First-principles data

crystal  space group  case  theory  remark  result
AuAgCs₆O₂  P6̄m2  -  PBEsol  -  B0 9 GPa
Pt₄MoNb(110)  Pmmm  4.5-Å-thick slab  PBEsol  -  specific surface energy 2.11 J m⁻²
Bi₄MgO₈  P1  point defect Sn_Bi (site 3 of 4), 1 of 8 replaced  r2SCAN+D3(BJ)-ATM  -  energy of substitution -1.85 eV
FrYO2  P63/mmc  (11-20) surface, 8.9 Å film  HSE06  -  electron affinity 0.86 eV
Pb2CdSn2S5  R-3m  -  LDA  doubtful: it includes the strain energy of another functional's geometry  formation energy per atom -0.53 eV/atom
SnGe₅(010)  P2₁/m  film thickness: 6.2 Å, termination: H  HSE06  -  IP 4.89 eV
Ni₃La₂MgSb₄  P4̄m2  neutral point defect Vac_La, 30-atom supercell, referenced to the pure elements  r2SCAN+rVV10  -  ΔEf 3.65 eV
Au2Cu13  P-1  (001) surface, 11.0 Å film  r2SCAN  -  vacuum work function 4.52 eV